{"formula": "Pb2ScTaO6 (lead scandium tantalate)", "sg": "Pmm2, No. 25", "xc": "DFT-PBEsol", "remark": "doubtful", "direction-averaged hole mass m_h (harmonic mean) [mₑ]": 0.527}
{"formula": "AgTaO3 (silver tantalate)", "sg": "C2/m, No. 12", "case": "at 3 GPa", "xc": "r2SCAN-L", "remark": "doubtful", "direction-averaged hole mass m_h (harmonic mean) [mₑ]": 1.379}
{"formula": "Nb5Ni2 intermetallic", "sg": "I4/mmm, No. 139", "xc": "WC", "density of states within about 0.2 eV of the Fermi energy [states/eV per atom]": 1.040}
{"formula": "WPt4Ag3", "sg": "I4/mmm", "xc": "DFT-PBEsol", "mean atomic volume [Å³ per atom]": 15.6}
{"formula": "Ba2CoB2O6", "sg": "R-3m, No. 166", "xc": "HSEsol", "magnetic moment [μB/atom]": 0.27}
{"formula": "Ti3Ga2 intermetallic", "sg": "P4/mbm, No. 127", "xc": "HSE03", "bulk modulus B [GPa]": 132}
{"formula": "manganese chromium selenide (Mn2CrSe6)", "sg": "C2/m, No. 12", "xc": "rev-vdW-DF2", "E_f [eV atom⁻¹]": -0.46}
{"formula": "copper indium oxide (Cu3InO6)", "sg": "Cmmm, No. 65", "xc": "DFT-HSE06", "remark": "doubtful", "calculated band-gap energy [eV]": 0.87}
{"formula": "C20H16", "sg": "P-1, No. 2", "case": "at 4.5 GPa", "xc": "rVV10", "remark": "doubtful: the cell isn't fully relaxed", "electron effective mass [mₑ]": 3.13}
{"formula": "Ga3AlN2As2", "sg": "Pm, No. 6", "case": "+2% biaxial strain in the (001) plane, other dimensions held", "xc": "vdW-DF-cx", "calculated band-gap energy [eV]": 0.00}
{"formula": "rubidium erbium vanadium oxide (Rb3ErV2O8)", "sg": "P-3m1, No. 164", "xc": "mBEEF", "remark": "not the ground state", "calculated band-gap energy [eV]": 2.54}
{"formula": "Zr2AuAl intermetallic", "sg": "I4/mmm, No. 139", "xc": "DFT-r2SCAN", "density [g/cm3]": 8.772, "⟨d_NN⟩ [angstrom]": 2.998, "lattice constant a [angstrom]": 4.282, "cell parameter along the c axis [angstrom]": 8.393, "⟨d_NN⟩ (Zr site, 12-fold coordination) [angstrom]": 3.008}
{"formula": "sodium silver telluride (NaAgTe)", "sg": "Cmme, No. 67", "xc": "TASK", "direction-averaged hole mass m_h (harmonic mean) [mₑ]": 0.868}
{"formula": "Te4As3PSe2", "sg": "Cm, No. 8", "xc": "DFT (LDA)", "E_f [eV atom⁻¹]": -0.04}
{"formula": "Mg2Pd5Ag3Au2 intermetallic", "sg": "Cm, No. 8", "case": "at 2.5 GPa", "xc": "DFT-PBEsol", "density of states within about 0.4 eV of the Fermi energy [states/eV per atom]": 0.371}
{"formula": "Y3Zn4Al2", "sg": "C2/m", "xc": "PET-OMat-S (machine-learned potential)", "bulk modulus B [GPa]": 70}
{"formula": "MgBeCd4Se6", "sg": "P3m1", "xc": "DFT-r2SCAN", "mean atomic volume [Å³ per atom]": 26.6}
{"formula": "CuPtAgAl intermetallic", "sg": "F-43m, No. 216", "xc": "DFT-PBEsol", "remark": "doubtful: the cell is unstable against strain in DFT", "elastic modulus C11 [GPa]": 144.1, "elastic modulus C12 [GPa]": 180.2, "elastic modulus C44 [GPa]": 57.91}
{"formula": "Ni2CuSn intermetallic", "sg": "Pmmn, No. 59", "xc": "MS1", "E_f [eV atom⁻¹]": -0.16}
{"formula": "Fe4IrCoGe2", "sg": "P-4m2", "xc": "MACE-MPA-0 (machine-learned potential)", "bulk modulus B [GPa]": 204}
{"formula": "Ta5Rh intermetallic", "sg": "Cmmm, No. 65", "case": "+3% uniaxial strain along [100]", "xc": "BEEF-vdW", "strain energy per atom [meV atom⁻¹]": 6.632, "uniaxial stress (tension positive) [GPa]": 4.374}
{"formula": "CrPt6Cu", "sg": "Fm-3m", "xc": "DFT-r2SCAN", "remark": "doubtful: it includes the strain energy of another functional's geometry", "E_f [eV atom⁻¹]": -0.20}
{"formula": "Sr3RhC3P2N", "sg": "Pm", "xc": "DFT-PBEsol", "Θ_D (elastic) [K]": 253.1}
{"formula": "OsHBr2Cl4", "sg": "C2/m, No. 12", "case": "-3% biaxial strain in the (100) plane, other dimensions held", "xc": "r2SCAN+D3(BJ)", "calculated band-gap energy [eV]": 0.64}